{"compound": "a single Pt adatom at a close-packed step of Cu(100)", "method": "transition-state theory on PBEsol with r²SCAN+rVV10's prefactor", "remark": "the same calculation in r2SCAN+rVV10 missed its lab check on barriers", "ledge-diffusion hop rate per path along the step bottom at 25 °C [s⁻¹]": 5700, "ledge-diffusion hop rate per path along the step bottom at 100 °C [s⁻¹]": 320000, "ledge-diffusion hop rate per path along the step bottom at 250 °C [s⁻¹]": 3e+07, "ledge-diffusion hop rate per path along the step bottom at 400 °C [s⁻¹]": 3.8e+08}